Cr2Ni3Rh3 (space group Pmmm); r²SCAN; states at the Fermi level 0.88 per eV per atom
Sr2NiZnGa2 (space group Ibam); r²SCAN; mean Bader charge (Sr) 1.26 e; mean Bader charge (Ni) -0.53 e; mean Bader charge (Zn) -0.31 e; mean Bader charge (Ga) -0.84 e
GdSbO2Br2 (space group P4mm); r2SCAN+rVV10; electrons per atom (filled shells, Sb 5p) 1.5; band centre from the valence band top (filled shells, Sb 5p) -4.22 eV; electrons per atom (filled shells, O 2p) 4.9; band centre from the valence band top (filled shells, O 2p) -3.65 eV; electrons per atom (filled shells, Br 4p) 5.4; band centre from the valence band top (filled shells, Br 4p) -2.26 eV
BaTeSe2 (space group P2/m); r2SCAN+rVV10; hole mass (normal to the ab plane) 0.28 m_e; hole mass (along b) 0.48 m_e; hole mass (along a) 1.0 m_e
Sc2NiIr (space group Fm-3m); r²SCAN; states at the Fermi level per eV per atom of its element (Sc 3d) 0.38; states at the Fermi level per eV per atom of its element (Ni 3d) 0.59; states at the Fermi level per eV per atom of its element (Ir 5d) 0.24
BiTa7O19 (space group P6_322); r²SCAN; mean Bader basin volume (Bi) 18.2 Å³; mean Bader basin volume (Ta) 8.9 Å³; mean Bader basin volume (O) 13.2 Å³
Ba2VF8 (space group C2/m); HSE06; calculated band gap 3.3 eV
NaCaMnBr5 (space group C2/c); r2SCAN+U+rVV10; electron mass (at 18° from [101]) 0.41 m_e; electron mass (along b) 0.42 m_e; electron mass (at 11° from [10−1]) 0.48 m_e
Y4Co3Al16 (space group P4/mmm); r²SCAN; absorption of a small sphere in water (400 to 700 nm) 12 μm²/μm³; absorption of a small sphere in water (700 to 1350 nm) 4.4 μm²/μm³
ZnGeN2 (space group P2_1/c); r²SCAN; mean electron mass 0.21 m_e
CuIn2S4 (space group Imma); r²SCAN; electron density of states mass 3.6 m_e; effective density of conduction states at 300 K 1.7e+20 per cm³; distance to the next conduction band of its spin 0.27 eV; hole mass 2.3 m_e; hole density of states mass 5.5 m_e; effective density of valence states at 300 K 3.2e+20 per cm³
CsAgSrCl4 (space group P2_1/m); r2SCAN+rVV10; volume 30 Å³/atom
Sc11Mg9Rh4 (space group Cmmm); r²SCAN; mean Bader basin volume (Sc) 15.3 Å³; mean Bader basin volume (Mg) 19.7 Å³; mean Bader basin volume (Rh) 36.6 Å³
C20H16Cu2N4O21V8 (space group P-1); r2SCAN+rVV10; site moments (Cu) 0.64 μB
NaZrS2 (space group R-3m); r²SCAN; absorption of a small sphere in water (400 to 700 nm) 5.9 μm²/μm³; absorption of a small sphere in water (700 to 1350 nm) 25 μm²/μm³
Pd2MnIn (space group Fm-3m); r2SCAN+SOC; orbital moments (spins along a, Pd) 0.009 μB; orbital moments (spins along a, Mn) 0.007 μB